1. isolated Be⁰–Cs⁰ atom pair, lowest electronic state found: scalar-relativistic r2SCAN highest occupied orbital energy (0.125 Å apart) -2.50 eV, highest occupied orbital energy (0.15 Å apart) -2.46 eV, highest occupied orbital energy (0.2 Å apart) -2.44 eV, highest occupied orbital energy (0.25 Å apart) -2.45 eV, highest occupied orbital energy (0.3 Å apart) -2.51 eV, highest occupied orbital energy (0.35 Å apart) -2.65 eV
2. isolated Co⁰–Y⁰ atom pair, lowest electronic state found: scalar-relativistic r2SCAN highest occupied orbital energy (0.25 Å apart) -4.33 eV, highest occupied orbital energy (0.3 Å apart) -4.96 eV, highest occupied orbital energy (0.35 Å apart) -5.67 eV, highest occupied orbital energy (0.4 Å apart) -4.89 eV, highest occupied orbital energy (0.45 Å apart) -3.82 eV, highest occupied orbital energy (0.5 Å apart) -4.00 eV
3. an isolated pair of neutral Al and P atoms, lowest electronic state found: scalar-relativistic r2SCAN highest occupied orbital energy (0.4 Å apart) -4.73 eV, highest occupied orbital energy (0.45 Å apart) -5.06 eV, highest occupied orbital energy (0.5 Å apart) -6.04 eV, highest occupied orbital energy (0.6 Å apart) -6.72 eV, highest occupied orbital energy (0.7 Å apart) -6.89 eV, highest occupied orbital energy (0.8 Å apart) -6.86 eV
4. isolated He⁰–Mg⁰ atom pair, lowest electronic state found: scalar-relativistic r2SCAN highest occupied orbital energy (1.2 Å apart) -3.92 eV, highest occupied orbital energy (1.3 Å apart) -3.93 eV, highest occupied orbital energy (1.4 Å apart) -3.96 eV, highest occupied orbital energy (1.5 Å apart) -4.00 eV, highest occupied orbital energy (1.6 Å apart) -4.05 eV, highest occupied orbital energy (1.8 Å apart) -4.18 eV
5. an isolated pair of neutral B and Pd atoms, lowest electronic state found: scalar-relativistic r2SCAN highest occupied orbital energy (0.9 Å apart) -3.92 eV, highest occupied orbital energy (1 Å apart) -4.04 eV, highest occupied orbital energy (1.1 Å apart) -4.17 eV, highest occupied orbital energy (1.2 Å apart) -4.31 eV, highest occupied orbital energy (1.3 Å apart) -4.43 eV, highest occupied orbital energy (1.4 Å apart) -4.53 eV
6. isolated F⁰–Ni⁰ atom pair, lowest electronic state found: scalar-relativistic r2SCAN highest occupied orbital energy (1.5 Å apart) -5.17 eV
7. isolated Ru⁰–Sn⁰ atom pair, lowest electronic state found: scalar-relativistic r2SCAN highest occupied orbital energy (1.4 Å apart) -3.88 eV, highest occupied orbital energy (1.5 Å apart) -3.83 eV, highest occupied orbital energy (1.6 Å apart) -3.54 eV, highest occupied orbital energy (1.8 Å apart) -4.35 eV, highest occupied orbital energy (2 Å apart) -4.37 eV, highest occupied orbital energy (2.2 Å apart) -4.23 eV
8. isolated Li⁰–Br⁰ atom pair, lowest electronic state found: scalar-relativistic r2SCAN highest occupied orbital energy (0.1 Å apart) -2.53 eV, highest occupied orbital energy (0.125 Å apart) -2.77 eV, highest occupied orbital energy (0.15 Å apart) -2.77 eV, highest occupied orbital energy (0.2 Å apart) -2.91 eV, highest occupied orbital energy (0.25 Å apart) -2.99 eV, highest occupied orbital energy (0.3 Å apart) -3.05 eV